Simulation summary

CuAlSeTe (I2$_{1}$2$_{1}$2$_{1}$); r2SCAN+D4; average volume per atom: 24.1 Å^3/atom
Ba$_{3}$Ti$_{2}$O$_{7}$ (Fmm2), -2.25% uniaxial strain along [010]; r2SCAN+D3(BJ)+SOC; average volume per atom: 14.1 Å^3/atom
TiAlMoNi (Cmm2); HISS; average volume per atom: 13.9 Å^3/atom
CsRbTe (F-43m); HSE; average volume per atom: 56.3 Å^3/atom